r²SCAN+rVV10 run on phosphosilicate glass (PSG) with P:Si = 1:8 (Si32P4O74 model), reaction Si-O + NH3 → Si-NH2 + H-O of one molecule with one Si-O bond, after reaction at a typical 1.62 Å bond between the Si under attack (4 O neighbors) and the leaving O (2 Si neighbors, bond angle 131°) (remark: the glass is a bond-switching model) finished: Bader charge of the attacked Si = 3.22 e, Bader charge of the leaving O = -1.49 e, Bader charge of the molecule's N = -1.67 e, Bader charge of the transferred H = 0.66 e
r²SCAN+rVV10 run on hydrogenated a-SiCN containing 39 atom % H (Si36N22C28H54 supercell), reaction Si-H + CH3OH → Si-OCH3 + H2 of one molecule with one Si-H bond, at one 1.5 Å bond picked for a low transition state, with the attacked Si bonded to 2 H, 1 N and 1 C, and the leaving H to 1 Si, in the product (remark: the glass is a bond-switching model) finished: Bader charge of the attacked Si = 2.94 e, Bader charge of the molecule's O = -1.38 e
r²SCAN+rVV10 run on SiO2 glass with six Si atoms per OH group (represented by Si36O75H6), reaction Si-OH + HF → Si-F + H2O of one molecule with one Si-OH bond, at one 1.61 Å bond picked as typical, with the attacked Si bonded to 4 O, and the leaving O to 1 H and 1 Si at an angle of 119° to the bond, at the transition state (remark: the glass is a bond-switching model; a higher saddle may lie on the way) finished: Bader charge of the attacked Si = 3.26 e, Bader charge of the leaving O = -1.41 e, Bader charge of the molecule's F = -0.79 e, Bader charge of the transferred H = 0.68 e
r²SCAN+rVV10 run on non-crystalline SiC hydrogenated to 42 at.% H (cell formula Si40C44H60), reaction Si-CH3 + HF → Si-F + CH4 of one molecule with one Si-CH3 bond, at one 1.89 Å bond picked for a low product, with the attacked Si bonded to 4 C, and the leaving C to 3 H and 1 Si at angles of 104°, 109° and 122° to the bond, with the molecule beside it, before it reacts (remark: the glass is a bond-switching model) finished: Bader charge of the attacked Si = 2.79 e, Bader charge of the leaving C = -0.70 e, Bader charge of the molecule's F = -0.78 e, Bader charge of the transferred H = 0.71 e
r²SCAN+rVV10 run on amorphous SiOCN with 11% H (modelled as Si40O40N18C10H14), reaction Si-O + H2O → Si-OH + H-O of one molecule with one Si-O bond, at one 1.67 Å bond picked for a low product, with the attacked Si bonded to 3 O and 1 C, and the leaving O to 2 Si at an angle of 172° to the bond, at the transition state (remark: the glass is a bond-switching model) finished: Bader charge of the attacked Si = 3.08 e, Bader charge of the leaving O = -1.53 e, Bader charge of the molecule's O = -1.41 e, Bader charge of the transferred H = 0.65 e
r²SCAN+rVV10 run on H-containing amorphous SiBCN (8 at.% H, simulated as Si28B24N54C8H10), reaction Si-C + HF → Si-F + H-C of one molecule with one Si-C bond, at one 1.77 Å bond picked for a low product, with the attacked Si bonded to 2 N and 1 C, and the leaving C to 1 B and 2 Si at angles of 110° and 117° to the bond, in the product (remark: the glass is a bond-switching model; other bonds change too; the molecule splits at another bond first; the attacked bond doesn't fully break) finished: Bader charge of the attacked Si = 3.05 e, Bader charge of the leaving C = -2.08 e, Bader charge of the molecule's F = -0.87 e, Bader charge of the transferred H = 0.05 e
r²SCAN+rVV10 run on a-SiN:H with 20 at.% H (Si44N62H26 model), reaction Si-N + H2 → Si-H + H-N of one molecule with one Si-N bond, at one 1.78 Å bond picked for a low product, with the attacked Si bonded to 4 N, and the leaving N to 3 Si at angles of 124° and 124° to the bond, before the molecule comes (remark: the glass is a bond-switching model) finished: Bader charge of the attacked Si = 3.05 e, Bader charge of the leaving N = -2.28 e
r²SCAN+rVV10 run on amorphous Si2N2O, reaction Si-N + NH3 → Si-NH2 + H-N of one molecule with one Si-N bond, at one 1.76 Å bond picked for a low transition state, with the attacked Si bonded to 2 O and 2 N, and the leaving N to 3 Si at angles of 116° and 130° to the bond, in the product (remark: a learned potential made the glass) finished: Bader charge of the attacked Si = 3.20 e, Bader charge of the leaving N = -2.08 e, Bader charge of the molecule's N = -1.66 e, Bader charge of the transferred H = 0.50 e
r²SCAN+rVV10 run on methyl-terminated OSG (SiCOH) with Me/Si ≈ 0.33 (Si30C10O55H30 cell), reaction Si-O + NH3 → Si-NH2 + H-O of one molecule with one Si-O bond, local environment of one typical 1.61 Å bond before the molecule approaches: 4 O around the attacked Si, 2 Si around the departing O, with a 132° bond angle at the latter (remark: the glass is a bond-switching model) finished: Bader charge of the attacked Si = 3.27 e, Bader charge of the leaving O = -1.63 e
r²SCAN+rVV10 run on amorphous silicon oxycarbide with 9% C and no H (modelled as Si42C10O64), reaction Si-C + NH3 → Si-NH2 + H-C of one molecule with one Si-C bond, at one 1.89 Å bond picked as typical, with the attacked Si bonded to 2 O and 2 C, and the leaving C to 4 Si at angles of 84°, 103° and 112° to the bond, with the molecule beside it, before it reacts (remark: the glass is a bond-switching model; other bonds change too) finished: Bader charge of the attacked Si = 3.01 e, Bader charge of the leaving C = -2.69 e, Bader charge of the molecule's N = -1.33 e, Bader charge of the transferred H = 0.44 e
r²SCAN+rVV10 run on amorphous SiO_x (x = 1.5) in a supercell of composition Si44O66, reaction Si-O + H2O → Si-OH + H-O of one molecule with one Si-O bond, after reaction at a typical 1.64 Å bond between the Si under attack (4 O neighbors) and the leaving O (2 Si neighbors, bond angle 124°) (remark: the glass is a bond-switching model) finished: Bader charge of the attacked Si = 3.25 e, Bader charge of the leaving O = -1.47 e, Bader charge of the molecule's O = -1.50 e, Bader charge of the transferred H = 0.66 e
r²SCAN+rVV10 run on organosilicate glass (SiCOH) with CH2 as a quarter of its bridges (modelled as Si32C16O48H32), reaction Si-C + NH3 → Si-NH2 + H-C of one molecule with one Si-C bond, at one 1.85 Å bond picked as typical, with the attacked Si bonded to 2 O and 2 C, and the leaving C to 2 H and 2 Si at angles of 110°, 110° and 111° to the bond, before the molecule comes (remark: the glass is a bond-switching model) finished: Bader charge of the attacked Si = 3.03 e, Bader charge of the leaving C = -1.45 e
r²SCAN+rVV10 run on hydrogenated a-SiCN containing 21 atom % H (Si46N32C26H28 supercell), reaction Si-C + H2O → Si-OH + H-C of one molecule with one Si-C bond, before reaction, with the molecule sitting by one 1.9 Å bond taken as typical, where the attacked silicon bonds to 2 N and 2 C and the departing carbon to 2 H and 2 Si, making angles of 107°, 110° and 112° with the bond (remark: the glass is a bond-switching model; other bonds change too) finished: Bader charge of the attacked Si = 2.83 e, Bader charge of the leaving C = -1.36 e, Bader charge of the molecule's O = -1.42 e, Bader charge of the transferred H = 0.65 e
r²SCAN+rVV10 run on amorphous SiO2 of low density, reaction Si-O + HF → Si-F + H-O of one molecule with one Si-O bond, at one 1.61 Å bond picked as typical, with the attacked Si bonded to 4 O, and the leaving O to 2 Si at an angle of 146° to the bond, with the molecule beside it, before it reacts (remark: the glass is a bond-switching model) finished: Bader charge of the attacked Si = 3.25 e, Bader charge of the leaving O = -1.63 e, Bader charge of the molecule's F = -0.80 e, Bader charge of the transferred H = 0.77 e
r²SCAN+rVV10 run on methyl-terminated OSG (SiCOH) with Me/Si = 1.0 (Si22C22O33H66 cell), reaction Si-CH3 + H2O → Si-OH + CH4 of one molecule with one Si-CH3 bond, before reaction, with the molecule sitting by one 1.84 Å bond taken as typical, where the attacked silicon bonds to 3 O and 1 C and the departing carbon to 3 H and 1 Si, making angles of 109°, 111° and 113° with the bond (remark: the glass is a bond-switching model) finished: Bader charge of the attacked Si = 3.15 e, Bader charge of the leaving C = -0.80 e, Bader charge of the molecule's O = -1.31 e, Bader charge of the transferred H = 0.64 e
r²SCAN+rVV10 run on a-Si:H supercell of composition H12Si108 (hydrogen atomic fraction 10%), reaction Si-H + HF → Si-F + H2 of one molecule with one Si-H bond, at one 1.49 Å bond picked for a low transition state, with the attacked Si bonded to H at 1.49, H at 1.49, Si at 2.30 and Si at 2.30 Å, and the leaving H to Si at 1.49 Å, the 1st of 2 such, in the product (remark: a learned potential made the glass) finished: Bader charge of the attacked Si = 1.31 e, Bader charge of the molecule's F = -0.90 e
r²SCAN+rVV10 run on Si-rich a-SiN:H with 13 at.% H (Si52N56H16 model), reaction Si-N + NH3 → Si-NH2 + H-N of one molecule with one Si-N bond, at one 1.83 Å bond picked for a low product, with the attacked Si bonded to 3 N and 1 Si, and the leaving N to 3 Si at angles of 114° and 125° to the bond, with the molecule beside it, before it reacts (remark: the glass is a bond-switching model) finished: Bader charge of the attacked Si = 2.46 e, Bader charge of the leaving N = -2.23 e, Bader charge of the molecule's N = -1.41 e, Bader charge of the transferred H = 0.46 e
r²SCAN+rVV10 run on amorphous Al2SiO5, reaction Si-O + NH3 → Si-NH2 + H-O of one molecule with one Si-O bond, at one 1.61 Å bond picked as typical, with the attacked Si bonded to 4 O, and the leaving O to 1 Si and 1 Al at an angle of 150° to the bond, before the molecule comes (remark: a learned potential made the glass) finished: Bader charge of the attacked Si = 3.25 e, Bader charge of the leaving O = -1.65 e
r²SCAN+rVV10 run on F-doped silicon oxide (SiOF) with 7 at.% F (amorphous Si36F8O68 model), reaction Si-F + NH3 → Si-NH2 + HF of one molecule with one Si-F bond, at one 1.58 Å bond picked for a low transition state, with the attacked Si bonded to F at 1.58, O at 1.60, O at 1.61 and O at 1.62 Å, and the leaving F to Si at 1.58 Å, the 1st of 2 such, before the molecule comes (remark: the glass is a bond-switching model) finished: Bader charge of the attacked Si = 3.28 e, Bader charge of the leaving F = -0.84 e
r²SCAN+rVV10 run on vitreous HfSiO4, reaction Si-O + H2 → Si-H + H-O of one molecule with one Si-O bond, at one 1.6 Å bond picked for a low product, with the attacked Si bonded to 4 O, and the leaving O to 2 Si at an angle of 130° to the bond, in the product (remark: a learned potential made the glass; the attacked bond doesn't fully break) finished: Bader charge of the attacked Si = 3.13 e, Bader charge of the leaving O = -1.53 e, Bader charge of the molecule's attacking H = -0.66 e, Bader charge of the transferred H = 0.67 e
r²SCAN+rVV10 run on vitreous La2Si2O7, reaction Si-O + H2O → Si-OH + H-O of one molecule with one Si-O bond, at one 1.61 Å bond picked for a low transition state, with the attacked Si bonded to 4 O, and the leaving O to 1 Si and 2 La at angles of 115° and 144° to the bond, in the product (remark: a learned potential made the glass; other bonds change too; the attacked bond doesn't fully break) finished: Bader charge of the attacked Si = 3.23 e, Bader charge of the leaving O = -1.44 e, Bader charge of the molecule's O = -1.43 e, Bader charge of the transferred H = 0.63 e
r²SCAN+rVV10 run on amorphous porous organosilicate (SiCOH) with a 2:3 molar ratio of methyl groups to silicon (Si27C18O45H54 structural model), reaction Si-CH3 + H2 → Si-H + CH4 of one molecule with one Si-CH3 bond, at one 1.83 Å bond picked for a low product, with the attacked Si bonded to 3 O and 1 C, and the leaving C to 3 H and 1 Si at angles of 110°, 110° and 111° to the bond, with the molecule beside it, before it reacts (remark: the glass is a bond-switching model) finished: Bader charge of the attacked Si = 3.16 e, Bader charge of the leaving C = -0.76 e, Bader charge of the molecule's attacking H = -0.02 e, Bader charge of the transferred H = 0.02 e
r²SCAN+rVV10 run on boron-doped amorphous silica (4 B per 15 Si, Si30B8O72 supercell), reaction Si-O + HF → Si-F + H-O of one molecule with one Si-O bond, before gas exposure, at one 1.62 Å bond chosen for a low TS, where the attacked Si is 4-fold coordinated by O and the leaving O is 2-fold coordinated by Si with a bond angle of 130° (remark: the glass is a bond-switching model) finished: Bader charge of the attacked Si = 3.26 e, Bader charge of the leaving O = -1.64 e
r²SCAN+rVV10 run on amorphous SiO_x (x = 1.75) in a supercell of composition Si40O70, reaction Si-O + NH3 → Si-NH2 + H-O of one molecule with one Si-O bond, at one typical 1.61 Å bond of the attacked SiO4 unit, leaving O shared by 2 Si with a bond angle of 142°, molecule adjacent prior to reaction (remark: the glass is a bond-switching model; other bonds change too) finished: Bader charge of the attacked Si = 3.26 e, Bader charge of the leaving O = -1.64 e, Bader charge of the molecule's N = -1.28 e, Bader charge of the transferred H = 0.43 e